Calculated properties

* Xe (space group Im-3m): HSE06+D3 energy relative to the fcc structure 4.69 meV/atom